Simulation summary

Crystal & Symmetry & System & Theory & Remark & Result \\
\hline
β-Si3N4 & P63/m & interstitial Si, charge -1, spin 1/2, about Cs symmetry, nucleus: N with 3 Si at 1.74 to 1.76 Å, 3.07 Å from the atom with the most spin, mean of 2 alike & r²SCAN on HSE06 geometries & in a test radical the isotropic part was over 25% off the all-electron value & a_iso(¹⁴N) 3.80 MHz; axial part b of the ¹⁴N hyperfine interaction (A∥ = a_iso + 2b) 0.94 MHz \\
θ-aluminum(III) oxide & C2/m & N at the O position (NO), charge +2, spin 1/2, on the O site with 3 Al at a mean 1.83 Å, about C1 symmetry, nucleus: N with 1 O at 1.38 Å and 2 Al at 1.91 to 2.08 Å, part of the defect and with the most spin & HSE06 & - & a_iso(¹⁴N) 30.1 MHz; axial part b of the ¹⁴N hyperfine interaction (A∥ = a_iso + 2b) 37.5 MHz; e²Qq/h (¹⁴N) -6.87 MHz; quadrupolar asymmetry parameter ηQ 0.60; net spin within the atom's Voronoi cell 0.711 electrons; s-orbital spin population in the atom's PAW sphere 0.020 electrons \\
h-boron nitride & P6_3/mmc & H–vacancy complex (H_i–V_N), at the measured lattice, charge -1, spin 1/2, about Cs symmetry, nucleus: N with 3 B at 1.45 to 1.58 Å, 1.58 Å from the atom with the most spin, mean of 2 alike & HSE06 & - & a_iso(¹⁴N) -2.93 MHz; axial part b of the ¹⁴N hyperfine interaction (A∥ = a_iso + 2b) 0.34 MHz; e²Qq/h (¹⁴N) 0.80 MHz; quadrupolar asymmetry parameter ηQ 0.32; net spin within the atom's Voronoi cell 0.005 electrons; s-orbital spin population in the atom's PAW sphere -0.001 electrons \\
wurtzite AlN & P63mc & C on N's site next to a vacancy of N, charge +3, spin 1/2, about Cs symmetry, nucleus: N with 4 Al at 1.80 to 1.92 Å, 3.1 Å from the atom with the most spin, mean of 2 alike & HSE06 & - & a_iso(¹⁴N) 0.22 MHz; axial part b of the ¹⁴N hyperfine interaction (A∥ = a_iso + 2b) 0.91 MHz; e²Qq/h (¹⁴N) -0.43 MHz; quadrupolar asymmetry parameter ηQ 0.78; net spin within the atom's Voronoi cell 0.013 electrons; PAW-sphere p spin population of the atom 0.010 electrons \\
hafnon (hafnium(IV) silicate) & - & H–N complex (H_i–N_O), charge -1, spin 1/2, about C1 symmetry, nucleus: N with 1 H at 1.03 Å, 1 Si at 1.70 Å and 2 Hf at 2.18 to 2.28 Å, part of the defect, 3.86 Å from the atom with the most spin & DD-PBE0 on HSE06 geometries & this charge is never the stable one & a_iso(¹⁴N) -0.16 MHz; axial part b of the ¹⁴N hyperfine interaction (A∥ = a_iso + 2b) 0.08 MHz; e²Qq/h (¹⁴N) 2.23 MHz; net spin within the atom's Voronoi cell 0.001 electrons \\
diamond cubic Si & Fd-3m & Ge on Si's site next to interstitial N, charge 0, spin 1/2, about Cs symmetry, nucleus: N with 3 Si at 1.73 to 1.77 Å, part of the defect, 1.73 Å from the atom with the most spin & HSE06 & rough, as it's sensitive to the k-mesh & a_iso(¹⁴N) 5.39 MHz; axial part b of the ¹⁴N hyperfine interaction (A∥ = a_iso + 2b) 1.08 MHz \\
wurtzite gallium mononitride & - & vacancy–Ge complex (VGa–GeGa), charge 0, spin 1, about C1 symmetry, nucleus: N with 3 Ga at 1.92 to 1.93 Å, 3.6 Å from the atom with the most spin & HSE06 & - & a_iso(¹⁴N) 18.6 MHz; axial part b of the ¹⁴N hyperfine interaction (A∥ = a_iso + 2b) 19.1 MHz; e²Qq/h (¹⁴N) 4.07 MHz; quadrupolar asymmetry parameter ηQ 0.03; net spin within the atom's Voronoi cell 0.835 electrons; s-orbital spin population in the atom's PAW sphere 0.024 electrons \\
sinoite (disilicon dinitride oxide) & - & vacancy–vacancy complex (VO–VO), charge +1, spin 1/2, about Cs symmetry, nucleus: N with 3 Si at 1.69 to 1.78 Å, 1.69 Å from the atom with the most spin, mean of 2 alike & DD-PBE0 on HSE06 geometries & this charge is never the stable one & a_iso(¹⁴N) 13.3 MHz; axial part b of the ¹⁴N hyperfine interaction (A∥ = a_iso + 2b) 3.12 MHz; e²Qq/h (¹⁴N) -2.22 MHz; net spin within the atom's Voronoi cell 0.059 electrons \\
C (carbon) & Fd-3m & N substitutional (NC), charge 0, spin 1/2, about C3v symmetry, nucleus: N with 3 C at 1.47 Å, part of the defect, 2.04 Å from the atom with the most spin & DD-PBE0 on HSE06 geometries & - & a_iso(¹⁴N) 80.0 MHz; axial part b of the ¹⁴N hyperfine interaction (A∥ = a_iso + 2b) 10.7 MHz; e²Qq/h (¹⁴N) -5.64 MHz; net spin within the atom's Voronoi cell 0.182 electrons \\
MgO (magnesium monoxide) & Fm-3m & vacancy–N complex (VMg–NO), charge -2, spin 1/2, about C4v symmetry, nucleus: N with 5 Mg at 2.09 to 2.10 Å, part of the defect and with the most spin & PBEsol on HSE06 geometries & - & a_iso(¹⁴N) 20.1 MHz; axial part b of the ¹⁴N hyperfine interaction (A∥ = a_iso + 2b) 34.6 MHz; e²Qq/h (¹⁴N) 6.29 MHz; net spin within the atom's Voronoi cell 0.789 electrons \\
wurtzite ZnO & P63mc & N on O's site, charge +1, spin 1, about C1 symmetry, nucleus: N with 4 Zn at 2.01 to 2.25 Å, part of the defect and with the most spin & HSE06 & this charge is never the stable one & a_iso(¹⁴N) 15.4 MHz; axial part b of the ¹⁴N hyperfine interaction (A∥ = a_iso + 2b) -17.3 MHz; e²Qq/h (¹⁴N) -6.18 MHz; quadrupolar asymmetry parameter ηQ 0.05; net spin within the atom's Voronoi cell 1.430 electrons; s-orbital spin population in the atom's PAW sphere 0.030 electrons \\
low quartz (silicon(IV) oxide) & - & N–Mg complex (NO–MgSi), charge -1, spin 1, about C1 symmetry, nucleus: N with 1 Si at 1.76 Å and 1 Mg at 2.12 Å, part of the defect and with the most spin & r²SCAN on HSE06 geometries & in a test radical the isotropic part was over 25% off the all-electron value & a_iso(¹⁴N) 42.0 MHz; axial part b of the ¹⁴N hyperfine interaction (A∥ = a_iso + 2b) -21.7 MHz \\